Calculated properties

DFT-LDA run on MoReSe4 (P-6m2, no. 187) (remark: doubtful: it includes the strain energy of another functional's geometry) finished: enthalpy of formation = -0.4 eV per atom
rigid-ion Morse (force field) run on Ba2TiSnO6 (P4/mmm), -1% biaxial strain in the (110) plane finished: volume per atom = 13 Å³/atom